Calculated properties

rhombohedral Br₆Na₃Sb in R3̄, no. 148 / r2SCAN+rVV10 / quadrupole coupling eQV_zz of ¹²¹Sb 0.44 mm/s